compound	system	method	remark	result
O diffusion along the Σ11 (113)[1-10] symmetric tilt grain boundary in fcc Ag	-	RPBE	the same calculation in r2SCAN missed its lab check	activation energy including any defect formation (along [1-10]) 0.58 eV; activation energy including any defect formation (along [33-2]) 0.60 eV; activation energy in the easiest direction minus the bulk's 0.22 eV; activation energy in the easiest direction minus the bulk's, plus the segregation energy -0.18 eV
P diffusion along the Σ5 (001) twist grain boundary in fcc Rh	-	RPBE	the same calculation in r2SCAN missed its lab check	activation energy including any defect formation (along [310]) 1.04 eV; activation energy in the easiest direction minus the bulk's -0.86 eV; activation energy in the easiest direction minus the bulk's, plus the segregation energy -2.15 eV
O diffusion along the (11-23)[1-100] symmetric tilt grain boundary in hcp Ru	-	RPBE	the same calculation in r2SCAN missed its lab check	activation energy including any defect formation (along [1-100]) 0.59 eV; activation energy including any defect formation (along [11-2-2]) 0.81 eV; activation energy in the easiest direction minus the bulk's -0.39 eV; activation energy in the easiest direction minus the bulk's, plus the segregation energy -1.99 eV
H diffusion along the Σ17 (410)[001] symmetric tilt grain boundary in fcc Cu	-	r2SCAN	this method missed its lab check	activation energy including any defect formation (along [001]) 0.16 eV; activation energy including any defect formation (along [1-40]) 0.55 eV; activation energy in the easiest direction minus the bulk's -0.20 eV; activation energy in the easiest direction minus the bulk's, plus the segregation energy -0.47 eV
F diffusion along the Σ9 (221)[1-10] STGB in bcc W	-	RPBE	the same calculation in r2SCAN missed its lab check; may depend on the cell's width	activation energy including any defect formation (along [1-10]) 1.77 eV; activation energy including any defect formation (along [11-4]) 1.91 eV; activation energy in the easiest direction minus the bulk's 0.63 eV; activation energy in the easiest direction minus the bulk's, plus the segregation energy -2.77 eV
N diffusion along the Σ5 (210)[001] symmetric tilt grain boundary in fcc Ir	-	PBEsol	the same calculation in r2SCAN missed its lab check	activation energy including any defect formation (along [001]) 0.60 eV; activation energy including any defect formation (along [1-20]) 1.11 eV; activation energy in the easiest direction minus the bulk's -1.51 eV; activation energy in the easiest direction minus the bulk's, plus the segregation energy -2.92 eV
Mn diffusion along the coincidence interface of Cu(111) with Al-terminated wurtzite AlN(0001)	matched at 13:9 surface cells, rotated by 13.9°, AlN strained by -2.2% and -2.2%	PBEsol	the same calculation in r2SCAN missed its lab check; an idealized interface	activation energy including any defect formation (along [-101]) 2.02 eV; activation energy including any defect formation (along [1-21]) 2.02 eV; activation energy in the easiest direction minus the bulk's -0.01 eV; activation energy in the easiest direction minus the bulk's, plus the segregation energy -0.06 eV
gold interfacial diffusion at the coincidence-lattice interface of Ir(111) against O-terminated SiO$_{2}$ α-quartz (0001)	matched at 13:4 surface cells, rotated by 13.9°, SiO2 strained by -0.4% and -0.4%	r2SCAN	this method missed its lab check; an idealized interface; may depend on the cell's width	activation energy including any defect formation (along [-101]) 2.60 eV; activation energy including any defect formation (along [1-21]) 2.60 eV; activation energy in the easiest direction minus the bulk's -1.36 eV; activation energy in the easiest direction minus the bulk's, plus the segregation energy -2.92 eV